Calculated properties

* 2H-WS2, O_i: HSE nearest-neighbor O-S distance (charge state 0) 1.47 Å